## ordered Sn0.25Ge0.125Si0.625 (Cm)
PET-MAD-S 1.6 (machine-learned potential) results
incompressibility: 70 GPa

## HfSiC2 (P63mc)
PET-OMAD-S (machine-learned potential) results
incompressibility: 165 GPa

## Cu2O (Pn-3m)
DFT-PBE results
incompressibility: 111 GPa
expt.: bulk modulus = 110 GPa (cuprite, low-temperature limit)

## SiMoN2F4 (Amm2)
PET-MAD-S 1.6+D3(BJ) (machine-learned potential) results
incompressibility: 25 GPa

## Pt (Fm-3m)
SevenNet-l3i5 (machine-learned potential) results
incompressibility: 248 GPa
expt.: bulk modulus = 279 GPa

## α-Sn (Fd-3m)
vdW-DF-cx results
incompressibility: 41 GPa
expt.: bulk modulus = 42.6 GPa (α (diamond cubic))

## ScYN2 (P4/mmm)
PET-OMat-S (machine-learned potential) results
incompressibility: 170 GPa

## TaAl12 (Im-3)
PET-OMat-S (machine-learned potential) results
incompressibility: 83 GPa

## Ba2NbTiO6 (P4/mmm)
DFT-PBEsol results
incompressibility: 182 GPa

## infinite-layer SrCuO2
DFT-PBEsol results
incompressibility: 122 GPa

## GaSb (P63mc), at the lattice parameters of InSb
PBE+D3 results
incompressibility: 18 GPa
expt.: unstrained GaSb (zincblende, F-43m): bulk modulus = 57.8 GPa

## Cs4AgInH8 (Cmmm)
PET-OMAD-S (machine-learned potential) results
incompressibility: 11 GPa

## ScLuTa2O8 (P2)
MACE-MPA-0 (machine-learned potential) results
incompressibility: 159 GPa

## 2H-WSe2 (P63/mmc)
DFT (LDA) results
incompressibility: 64 GPa
expt.: bulk modulus = 72 GPa

## CdO (Fm-3m)
PET-OMat-S (machine-learned potential) results
incompressibility: 123 GPa
expt.: bulk modulus = 148 GPa (halite, static compression)

## Pb2SnHgTe4 (P4/mmm)
PET-MAD-S 1.6 (machine-learned potential) results
incompressibility: 39 GPa

## ordered W0.5Mo0.5SSe (P-6m2)
r2SCAN+D3(BJ) results
incompressibility: 57 GPa

## CsSc2P2 (I4/mmm)
MACE-MPA-0 (machine-learned potential) results
remark: doubtful: it relaxed to a cell whose proportions differ from the given one's by over 8%
incompressibility: 29 GPa

## Si7C3 (R3m)
MEAM (force field) results
remark: doubtful: it relaxed to a cell whose proportions differ from the given one's by over 8%
incompressibility: 127 GPa

## Na (Im-3m)
DFT-r2SCAN results
incompressibility: 8 GPa
expt.: bulk modulus = 6.42 GPa

## Fe4Co3Ni (Im-3m)
PET-OMat-S (machine-learned potential) results
incompressibility: 167 GPa

## BaSrHf2O6 (P4/mmm), on the lattice of BaSrTi2O6
DFT-PBE results
incompressibility: 291 GPa

## ordered In0.5Ga0.5Se (P63mc)
SevenNet-l3i5+D3(BJ) (machine-learned potential) results
incompressibility: 31 GPa

## CaMg4Sc (P-6m2)
PET-OMat-S (machine-learned potential) results
incompressibility: 35 GPa

## cubic BaSO4
MACE-MPA-0 (machine-learned potential) results
incompressibility: 49 GPa
expt.: BaSO4 (barite, Pnma): bulk modulus = 53 GPa (isotropic polycrystal average)

## KMg2Ga (F-43m)
DFT-PBEsol results
incompressibility: 24 GPa

## BeZn3S4 (P3m1)
DFT-PBEsol results
incompressibility: 82 GPa

## B4SbP3 (P-43m)
PET-OMAD-S (machine-learned potential) results
incompressibility: 140 GPa

## GeSi4C5 (P3m1)
PET-OMat-S (machine-learned potential) results
incompressibility: 200 GPa

## ordered AlAs0.5Sb0.5 (P-4m2), at the lattice parameters of Ga2AsSb
PET-OMat-S (machine-learned potential) results
incompressibility: 56 GPa

## GaNbCS (R3m)
PET-OMat-S (machine-learned potential) results
incompressibility: 98 GPa

## ordered PbS0.5Se0.5 (R-3m)
DFT-r2SCAN results
incompressibility: 55 GPa